## SiMe2(NMe2)2 adsorbed on bare β-Ga2O3(010), associative (non-dissociative) adsorption at 0.73 nm⁻²
r²SCAN+rVV10 results
remark: the surface is metastable, as it has a lower form; at best metastable, as a reacted form is lower in r2SCAN+rVV10
total Bader charge summed over the adsorbate atoms, net of nuclear charge: 0.29 e
E_vac(after adsorption) − E_vac(before adsorption): -1.77 eV

## oxygen-deficient ferroelectric o-phase Hf₀.₇₅Zr₀.₂₅O₂ (Pca2_1), uncompensated, O-site vacancy fraction 4.69%, 0 GPa, one Hf₂₄Zr₈O₆₁ quasirandom supercell, spatially uniform +P to −P switching, cross-plane oxygen motion through Pbcm
HSE06 on r²SCAN+rVV10 geometries results
remark: not checked against measurements
polarization reversal barrier: 168.3 meV per formula unit

## InAs (F-43m), coherent twin boundary on (111), a rotation twin, under 2% compressive biaxial strain in the plane
PBEsol on r²SCAN geometries results
electron potential-energy step across the fault, towards the cation face: 0.003 eV

## amorphous In-Ga-Zn oxide (In:Ga:Zn = 1:3:2), O atom (bonded to 1 In, 2 Ga and 1 Zn; to 2 Ga and 1 Zn without the defect; 2.44 Å from the defect) at an O vacancy (charge +2; the missing O was bonded to 1 In, 1 Ga and 1 Zn; nearest metals In at 2.2 Å, Ga at 2.5 Å, Zn at 2.7 Å, Zn at 3.0 Å and Ga at 3.8 Å)
HSE06 on r²SCAN geometries results
remark: such values missed their lab check; a learned potential made the glass; includes a lasting rearrangement of the glass
¹⁷O quadrupole coupling constant (C_Q): -4.79 MHz

## Sc-doped layered hexagonal AlN (25% of cation sites, layers held flat), lattice-matched in plane to wurtzite (0001), biaxially strained by 0%, one SQS supercell (Al₃₆Sc₁₂N₄₈)
LDA results
remark: not checked against measurements
a: 3.203 Å
c lattice parameter: 4.395 Å

## bare wurtzite ZnO(10-10), ordered monolayer of the phosphonic acid C4H11O3P (R-PO(OH)2 → RPO3H* + H*, R = butyl, H* on a surface anion), 2-molecule cell, 3.98 molecules/nm²
optB88-vdW on rev-vdW-DF2 geometries results
remark: this kind of calculation missed its lab check; such changes were mostly too negative; a proton has passed between the heads, so the equation gives their average form
coating-induced vacuum level shift without band bending: -0.29 eV

## single Ni_Al defect 1.1 Å beneath the Al-terminated Al₃Ta(110) surface
r²SCAN+rVV10 on rescaled rev-vdW-DF2 geometries results
remark: the same calculation in rev-vdW-DF2 missed its lab check on pure metals
energy change on replacing one Al with Ni (solid Al and ferromagnetic solid Ni reservoirs): 0.69 eV
segregation energy E_seg with respect to the same type of site at a depth of 4.0 Å (negative if this site is favoured): -0.15 eV

## low-density amorphous structure of InGaZnO₄ at 5.24 grams per cubic centimetre, O atom (bonded to 2 Ga and 1 Zn at 1.87 to 1.99 Å), quenched, defect-free, sample ID 2
LAK on r²SCAN geometries results
remark: such values missed their lab check; a learned potential made the glass; the sign means little, as η is near 1
¹⁷O quadrupole coupling constant (C_Q): 3.78 MHz

## wurtzite Zn₀.₆₇Mg₀.₃₃O doped with 8.33% Sr on the cation sites, fully relaxed, one Zn₂₈Mg₁₆Sr₄O₄₈ SQS, uniform switching through the layered hexagonal (P6_3/mmc) structure
r²SCAN+rVV10 results
volume per cation site at the transition state: 23.63 Å^3
saddle-point c/a ratio: 1.292
calculated E_g (at the transition state): 2.03 eV

## Mo3Al (Pm-3n), 0.2 at.% excess Al
r²SCAN + transition-state theory with r²SCAN vibrations results
remark: this method missed its lab check on diffusion in compounds; a lower path may exist
E_a(D_f.u., 300 °C) for net transport of whole formula units, non-tracer: 5.60 eV
log10[D_f.u. (cm² s⁻¹)] for net mass transport of complete formula units, not tracer diffusion, at 100 °C: -77.2
log10[D_f.u. (cm² s⁻¹)] for net mass transport of complete formula units, not tracer diffusion, at 300 °C: -50.8
log10[D_f.u. (cm² s⁻¹)] for net mass transport of complete formula units, not tracer diffusion, at 400 °C: -43.5
D_0(formula unit), net transport, not tracer: 0.03 cm²/s
formula-unit diffusion activation volume for net mass transport, not tracer diffusion: 0.91 atomic volumes

## decomposition of surface-bound CN into carbon and N adatoms on Mo(111)
RPBE//rev-vdW-DF2 results
remark: not checked against measurements
ΔE_r (each adsorbed species calculated separately): -0.17 eV

## diamond (C), chlorine substitutional (Cl_C), charge -2, spin 1/2, about Cs symmetry, nucleus: Cl with 3 C at 1.73 to 2.06 Å, part of the defect, 2.06 Å from the atom with the most spin
PBEsol on HSE06 geometries results
remark: the isotropic part lacks core polarization; in a test radical the isotropic part was over 25% off the all-electron value
³⁵Cl isotropic hyperfine coupling constant: 267 MHz
³⁵Cl dipolar hyperfine constant T (A∥ = a_iso + 2T): 33.6 MHz